First-principles data

r2SCAN+rVV10 gives Mg4Hg11CoS16 (I-42m) a rigidity modulus of 15 GPa and an E-modulus of 43 GPa.
r2SCAN meta-GGA predicts that the (100) surface of Mn3FeGe2 (Amm2) (slab: large) has a r²SCAN adsorption energy of H of -0.178 eV, a CO adsorption energy using the regularized-restored SCAN (r²SCAN) functional of -1.19 eV and a r²SCAN adsorption energy difference ΔE_H − ΔE_CO of 1.01 eV.
HSE06 hybrid DFT predicts that CdSnS (P21/m) has a calculated energy gap of 0.00 eV.
r2SCAN meta-GGA predicts that CoSn2 (I4/mcm) has a formation energy per atom of 0.12 eV/atom.
r2SCAN meta-GGA gives the Hf5CuPb3(10-10) surface (P63/mcm) a r²SCAN adsorption energy of F of -2.775 eV.
the study of a defect (r2SCAN, along one configuration coordinate) gives a nickel atom occupying a gallium lattice site (NiGa) in GaAl3P4 (P-43m) a full width at half height of the defect luminescence band at 300 K of 0.26 eV and a HR factor of the defect of 5.0.
r2SCAN meta-GGA predicts that the (114) surface of Mg2CdZnSe4 (I-42m) has an E_surf of 0.64 J/m2.
HSE06 hybrid DFT predicts that Sr7YBi16O48 (P-31m) has a formation energy per atom of -1.33 eV/atom.
r2SCAN meta-GGA gives Pd13Te2 (P-1) a rigidity modulus of 30 GPa and an E-modulus of 84 GPa.
HSE06 hybrid DFT gives SrIr2P2 (P3221) a calculated energy gap of 0.62 eV.
the study of a defect (r2SCAN, against HSE06's band edges) gives interstitial oxygen (O_i) in BaSr3Ti4O12 (I4mm) a defect formation energy for a midgap Fermi level, minimized over the allowed atomic chemical potentials of 2.82 eV and a formation energy of the interstitial with the Fermi level at midgap, referenced to the pure element of 1.72 eV.
RPBE gives SrRh4Ge6 (I-42m) (remark: −0.52 eV and −0.24 eV on other faces) a ΔE_H (RPBE) of 0.00 eV.